otherwise Cl-passivated Ge(001)-2×1 surface, reaction Ge2H6(g) → Ge2H5* + H* (dissociative adsorption) at the two atoms of one dimer (bare Ge and bare Ge), 2.56 nm² cell; transition-state theory on rev-vdW-DF2//r²SCAN+rVV10 (remark: r2SCAN+rVV10 missed its lab check on barriers); log10(rate/s⁻¹) per free site from the gas at 1 Torr, 300 °C 2.4; log10(rate/s⁻¹) per free site from the gas at 1 Torr, 400 °C 2.3; log10(rate/s⁻¹) per free site from the gas at 1 Torr, 500 °C 2.3; lg(k/s⁻¹), adsorbed state → TS, at 300 °C 7.1; lg(k/s⁻¹), adsorbed state → TS, at 400 °C 7.9; lg(k/s⁻¹), adsorbed state → TS, at 500 °C 8.5
α-cristobalite SiO2(101) with 2.4 OSiMe3 and 2.4 OH per nm², reaction O-H* + WF6 → O-WF5* + HF (first ligand exchange), 1.63 nm² cell; transition-state theory on HSE06-D3(BJ)//r²SCAN+rVV10 (remark: r2SCAN+rVV10 missed its lab check on barriers); log10(r/s⁻¹) per free site from the gas at 1 Torr and 100 °C -9.6; log10(r/s⁻¹) per free site from the gas at 1 Torr and 200 °C -7.5; log10(r/s⁻¹) per free site from the gas at 1 Torr and 300 °C -6.1; log10(r/s⁻¹) per free site from the gas at 1 Torr and 400 °C -5.1; log10(kf/s⁻¹) at 100 °C starting from the adsorbed pre-reaction complex -2.8; log10(kf/s⁻¹) at 200 °C starting from the adsorbed pre-reaction complex 0.2
fluorinated (-111) surface of monoclinic ZrO2 with 18.0 F atoms per nm², ligand transfer F* + SiCl4 → Cl* + SiFCl3, which hands Cl to a top Zr atom (originally bonded to 5 F and 3 O; already with 1 Cl in place of as many F), 1.33 nm² cell; transition-state theory on HSE06-D3(BJ)//r²SCAN+rVV10 (remark: r2SCAN+rVV10 missed its lab check on barriers; a higher saddle may lie on the way; the products lie above the transition state; the starting surface has a lower form; the surface is metastable, as it has a lower form); log10(rate/s⁻¹) per free site, from the gas at 1 Torr and 150 °C -7.6; log10(rate/s⁻¹) per free site, from the gas at 1 Torr and 250 °C -6.1; log10(rate/s⁻¹) per free site, from the gas at 1 Torr and 350 °C -5.0; log10 of the rate coefficient in s⁻¹ for crossing the activation barrier from the adsorbed state, 150 °C -3.1; log10 of the rate coefficient in s⁻¹ for crossing the activation barrier from the adsorbed state, 250 °C -0.5; log10 of the rate coefficient in s⁻¹ for crossing the activation barrier from the adsorbed state, 350 °C 1.4
clean Si(111)-(2×2) with adatoms, reaction H2S(g) → SH* + H* (dissociative adsorption; SH goes to the Si adatom and H to the Si rest atom) at an adatom and the nearest rest atom (bare Si and bare Si), 1.54 nm² cell; transition-state theory on r²SCAN+rVV10 (remark: this method missed its lab check on barriers); log10(rate/s⁻¹) per free site from the gas at 1 Torr, 400 °C 4.5; log10(rate/s⁻¹) per free site from the gas at 1 Torr, 600 °C 4.0; log10(rate/s⁻¹) per free site from the gas at 1 Torr, 800 °C 3.7; log10(rate/s⁻¹) per free site from the gas at 1 Torr, 1000 °C 3.5